Simulation summary

transition state in the aqueous oxidation of the Ge-Ge bond of Ge(GeH3)3-GeH3 (a cluster model of germanium) by H2O2, 3 further explicit waters, etchant at 1 mol/L, one-step oxidation; at this point: 2 Ge-O bonds form, Ge-Ge breaks and O-O breaks
functional: ωB97M-V/SMD//B3LYP-D4
bond order (Wiberg) of the Ge–Ge linkage to the departing fragment: 0.81
IAO net charge q(Ge) of the central atom: -0.07 e
IAO charge on the leaving Ge: 0.40 e
Wiberg bond order of the Ge–O bond being formed: 0.15

the second transition state in the aqueous cleavage of the Ge-Ge bond of Ge(OH)3-GeH3 (a cluster model of germanium) by acid hydrolysis with H3O⁺, 3 further explicit waters, etchant at 1 mol/L, associative path; at this point: Ge-Ge breaks and 2 H transfers
functional: ωB97M-V/SMD//B3LYP-D4
bond order (Wiberg) of the Ge–Ge linkage to the departing fragment: 0.10
IAO net charge q(Ge) of the central atom: 1.77 e
IAO charge on the leaving Ge: -0.38 e

second transition state in the aqueous oxidation of the Ge-Ge bond of GeH(OH)2-GeH3 (a cluster model of germanium) by H2O2 with HCl, 3 further explicit waters, etchant at 1 mol/L, its parts already together, multistep oxidation; at this point: Ge-O forms, Ge-Ge breaks, O-O breaks and H transfer
functional: ωB97M-V/SMD//B3LYP-D4
remark: probably too high, as this functional overestimates saddles with a long O-O bond
bond order (Wiberg) of the Ge–Ge linkage to the departing fragment: 0.60
IAO net charge q(Ge) of the central atom: 1.19 e
IAO charge on the leaving Ge: 0.31 e